compound; symmetry; system; method; result; expt.
rhombohedral Bi2Te3; -; -; r2SCAN's bands fitted to HSE06's (with spin-orbit coupling); E_g of the adopted band structure in HSE06 with spin-orbit interaction 0.08 eV; -
Tl2ZnSnS4; I-42m; (100) surface; r2SCAN+rVV10; γ_surf 0.35 J m-2; -
monoclinic Gd2SiO5; -; -; r2SCAN; mean atomic volume 12.9 Å3/atom; -
tetragonal ordered W0.8Mo0.2; I4/m, #87; -; r2SCAN; "ρ_calc 17.41 g/cc; formation energy with respect to competing phases 3 meV atom⁻¹; cohesive energy (E_coh) 7.50 eV atom⁻¹; density of states at the Fermi level 0.41 per eV per atom"; -
ZrSnSe4; Imm2; -; HSE06; theoretical band gap 1.19 eV; -
tetragonal La2ReO5; I4/m, #87; -; r2SCAN; "ρ_calc 7.49 g/cc; formation energy with respect to competing phases -48 meV atom⁻¹; cohesive energy (E_coh) 6.77 eV atom⁻¹"; -
orthorhombic K2ZnO2; Ibam, #72; -; r2SCAN; enthalpy of formation -1.48 eV atom⁻¹; -
orthorhombic LaAl; Cmcm, #63; (001)-oriented surface; r2SCAN+rVV10; work function 3.53 eV; -
Cu2MgSiSeS3; Cm; -; r2SCAN+rVV10; theoretical Kane energy at the minimum direct band gap 2.03 eV; -
α-Sc; -; -; rev-vdW-DF2; "ρ_calc 3.12 g/cc; formation energy with respect to competing phases 0 meV atom⁻¹; density of states at the Fermi level 1.98 per eV per atom"; density 3 g/cm³ (hcp)
Mg2HgZnS4; Pmn21; -; r2SCAN; magnetization M 0.00 μ_B/atom; -
monoclinic NiVO4; C2/c, #15; -; r2SCAN; enthalpy of formation -1.86 eV atom⁻¹; -
LaRhSe3; Pnma; -; r2SCAN+rVV10; "elastic shear modulus 42 GPa; Young's modulus 110 GPa"; -
orthorhombic Zr12Tl3Sn; Pmmm, #47; (112)-oriented surface; r2SCAN; γ_surf 1.65 J m-2; -
rhombohedral RbScTe2; R-3m, #166; -; HSE06; magnetization M 0.00 μ_B/atom; -
tetragonal Ag2CdSnTe4; I-4, #82; -; HSE06; magnetization M 0.00 μ_B/atom; -
orthorhombic Ca2HfO4; Pbam, #55; -; Boltzmann equation in the hybrid HSE06; "relative coherence contribution to the lattice thermal conductivity at 300 K (BTE, HSE06) 4.60 %; HSE06 Boltzmann-transport lattice thermal conductivity anisotropy (highest/lowest direction) at 300 K 2.40; lattice thermal conductivity along the least conductive direction at 300 K (BTE, HSE06) 5.82 W m-1 K-1; average phonon linewidth-to-frequency ratio at 300 K from the Boltzmann transport equation with HSE06 2.01 %; κ_l,avg (HSE06, T = 300 K) 8.67 W m-1 K-1"; -
orthorhombic YWN2; Pnma, #62; (103)-oriented surface; r2SCAN; work function 3.78 eV; -
tetragonal YScZn; P4/nmm, #129; wavelength: 633, thickness: 10; PBEsol; "lowest of the three principal plasma energies 1.61 eV; median-to-maximum ratio of the plasma frequencies along the three principal axes 1; reflectance R at λ = 633 nm 58 %; −ε_1/ε_2 at 633 nm 0.32; CIELAB L* 78; a* (+ red, − green) 5"; -
ThGe2; Cmcm; -; Meep, on r2SCAN; "dense-line contrast of the mask 92.1 %; mask-induced best-focus difference between two pitches 9.4 nm"; -
Y6Se2S; P21/c; -; r2SCAN; theoretical band gap 0.00 eV; -
rhombohedral RbTl(SO4)2; R32, #155; -; HSE06; theoretical minimum vertical gap between the valence and conduction bands 3.95 eV; -
tetragonal Th2In; I4/mcm, #140; -; r2SCAN; mean atomic volume 30.8 Å3/atom; -
orthorhombic LiGaS2; Pna2_1, #33; -; r2SCAN; bulk elastic modulus 47 GPa; -
tetragonal Sr2Zn3As2O2; I4/mmm, #139; (101)-oriented surface; r2SCAN; γ_surf 0.88 J m-2; -
monoclinic Ca2GeVO6; P2_1/c, #14; element: V; harmonic phonons in HSE06 (with PBEsol+U's Born charges); "HSE06 rms displacement of V along one axis at 0 K 0.0362 Å; HSE06 rms displacement of V along one axis at 298 K 0.057 Å"; -
cubic Ba2CoReO6; Fm-3m, #225; -; r2SCAN+U; "energy gain of noncollinear order over the lowest collinear state 0.0 meV per magnetic atom; frozen-geometry noncollinear (NCL) energy gain 0.0 meV per magnetic atom; energy gain of noncoplanar order over the lowest coplanar or collinear state 0.0 meV per magnetic atom; E(trial's own order) − E(lowest order found, collinear or not) 0.0 meV per magnetic atom; m_net per magnetic atom (spins free to rotate) 2.00 μ_B; magnetisation μ₀M with spins free to rotate 0.18 T"; -
tetragonal NbV2S; I-42m, #121; -; r2SCAN; magnetization M 0.00 μ_B/atom; -
2H-CuScO2; -; -; a model fitted to full electron-phonon transport (PBEsol, on bands fitted to HSE06's, with spin-orbit coupling); optimal orientation-averaged p-type S²σ from a model fitted to full e-ph matrix elements 16 μW/(cm K²); -
orthorhombic NdCoSi2; Cmcm, #63; -; r2SCAN; "spread of the SC gap Δ(k) over the FS (r2SCAN, incl. any SOC correction) 54 %; intrinsic London penetration depth from r²SCAN, with any correction for spin-orbit coupling 57 nm; ξ_0 (clean limit, r2SCAN + any SOC correction) 189 nm; λ × mean-squared phonon energy from r2SCAN (SOC correction included, if any) 271 meV²; Allen-Dynes logarithmic average frequency ω_ln (r2SCAN, any SOC correction included) 15.5 meV"; -
orthorhombic BaCdSe2; Pnma, #62; -; r2SCAN's bands fitted to HSE06's (with spin-orbit coupling); E_g of the adopted band structure in HSE06 with spin-orbit interaction 2.06 eV; -
orthorhombic Li2Ga2SiS6; Fdd2, #43; -; r2SCAN+rVV10; magnetization M 0.00 μ_B/atom; -